Calculated properties

Within r²SCAN+rVV10, SiI4 on low-cristobalite SiO2(101) with OSiMe3 and OH densities of 2.4 and 2.4 per nm², respectively (coverage 0.61 per nm², intact) (remark: distant slab atoms move, so it may depend on the cell's size; one of several forms of this termination) is found to have a shortest nonbonded distance from adsorbate I to surface H of 3.00 Å and a largest change in I-Si bond length on adsorption of 0.008 Å.